With r2SCAN meta-GGA, we obtain for Ta solute at the Σ9(221)[1-10] STGB in fcc Ir (Ir substitutional site, 0.6 Å off the boundary plane, 1 solute/0.89 nm²) (remark: this method missed its lab check) a solute segregation energy, referenced to a substitutional site in bulk Ir (negative values favour segregation) of 0.50 eV.